{"compound": "tetragonal NiSi3P4", "space_group": "I-42m", "method": "DFT-r2SCAN", "surface energy of the most stable (001) termination [J/m^2]": 0.563}
{"compound": "cubic Ba4GeP4", "space_group": "P-43n", "method": "r²SCAN+rVV10", "surface energy of the most stable (001) termination [J/m^2]": 0.545}
{"compound": "Cu3Au-type MnPd3", "system": "face: (0 0 1)", "method": "DFT-r2SCAN", "surface energy of the most stable (001) termination [J/m^2]": 1.63, "work function of the most stable (001) termination [eV]": 4.93}
{"compound": "cubic Cd3ZnSe4", "space_group": "P-43m", "method": "r²SCAN+rVV10", "surface energy of the most stable (001) termination [J/m^2]": 0.589}
{"compound": "O3-type sodium chromite", "system": "face: (0 0 1)", "method": "DFT-r2SCAN", "surface energy of the most stable (001) termination [J/m^2]": 1.31, "work function of the most stable (001) termination [eV]": 1.99}
{"compound": "rhombohedral Al2Hf5N3", "space_group": "R-3m", "system": "face: (0 0 1)", "method": "DFT-r2SCAN", "surface energy of the most stable (001) termination [J/m^2]": 1.97, "work function of the most stable (001) termination [eV]": 3.99}
{"compound": "tetragonal strontium selenate", "space_group": "I4_1/a", "method": "DFT-r2SCAN", "surface energy of the most stable (001) termination [J/m^2]": 0.48}
{"compound": "tetragonal TbNi2Ge2", "space_group": "I4/mmm", "system": "face: (0 0 1)", "method": "DFT-r2SCAN", "surface energy of the most stable (001) termination [J/m^2]": 1.21, "work function of the most stable (001) termination [eV]": 4.48}
{"compound": "cubic PdGa2", "space_group": "Fm-3m", "method": "DFT-r2SCAN", "surface energy of the most stable (001) termination [J/m^2]": 0.917}
{"compound": "trigonal Ni2PdSb6", "space_group": "P-31m", "system": "face: (0 0 1)", "method": "r²SCAN+rVV10", "surface energy of the most stable (001) termination [J/m^2]": 0.73}
{"compound": "SrZnF4", "space_group": "I41/a", "method": "DFT-r2SCAN", "surface energy of the most stable (001) termination [J/m^2]": 0.544}
{"compound": "cubic PtGeTe", "space_group": "P2_13", "method": "r²SCAN+rVV10", "surface energy of the most stable (001) termination [J/m^2]": 0.732}
{"compound": "cubic HgZn3S4", "space_group": "P-43m", "method": "r²SCAN+rVV10", "surface energy of the most stable (001) termination [J/m^2]": 0.52}
{"compound": "rhombohedral Zr3NbC4", "space_group": "R-3m", "system": "face: (0 0 1)", "method": "DFT-r2SCAN", "surface energy of the most stable (001) termination [J/m^2]": 3.01, "work function of the most stable (001) termination [eV]": 4.47}
{"compound": "Sc3RuC4", "space_group": "Immm", "system": "face: (0 0 1)", "method": "DFT-PBEsol", "surface energy of the most stable (001) termination [J/m^2]": 1.93, "work function of the most stable (001) termination [eV]": 2.23}
{"compound": "hexagonal TbPt2Sn", "space_group": "P6_3/mmc", "system": "face: (0 0 1)", "method": "DFT-r2SCAN", "surface energy of the most stable (001) termination [J/m^2]": 1.07, "work function of the most stable (001) termination [eV]": 4.60}
{"compound": "Sc4GeS3", "space_group": "I4/mmm", "system": "face: (0 0 1)", "method": "DFT-r2SCAN", "surface energy of the most stable (001) termination [J/m^2]": 0.70}
{"compound": "stannite Cu2ZnSiTe4", "space_group": "I-42m", "method": "r²SCAN+rVV10", "surface energy of the most stable (001) termination [J/m^2]": 0.407}
{"compound": "In2(CN2)3", "space_group": "R-3c", "system": "face: (0 0 1)", "method": "DFT-r2SCAN", "surface energy of the most stable (001) termination [J/m^2]": 1.02}
{"compound": "Mg3P2", "space_group": "Ia-3", "method": "r²SCAN+rVV10", "surface energy of the most stable (001) termination [J/m^2]": 1.191}
{"compound": "orthorhombic Tb2Ni2Zn", "space_group": "Immm", "system": "face: (0 0 1)", "method": "DFT-r2SCAN", "surface energy of the most stable (001) termination [J/m^2]": 1.11}